First-principles data

| crystal | space group | theory | result |
|---|---|---|---|
| AsSb3Sn | Cc | r²SCAN+rVV10 | effective mass of electrons 0.18 m₀ |
| GaIn7P8 | F-43m | r²SCAN+rVV10 shifted to the HSE06 gap | long-wavelength index of refraction 3.02; ion-clamped dielectric constant 9.13; refractive index at a wavelength of 589 nm 3.41; direct optical absorption onset E_onset at 1 μm⁻¹ 1.45 eV; calculated absorption onset relative to the band gap 0.04 eV; direct optical absorption onset E_onset at 10 μm⁻¹ 2.74 eV |
| C15H6BrF4N | P-1 | r²SCAN+rVV10 | effective mass of electrons 2.50 m₀ |
| Ba2Ge3MgPt4 | P-4m2 | DFT (r2SCAN) | absorption cross section per unit volume of a small sphere in water from 400 to 700 nm 24 μm²/μm³; absorption cross section per unit volume of a small sphere in water from 700 to 1350 nm 7.9 μm²/μm³ |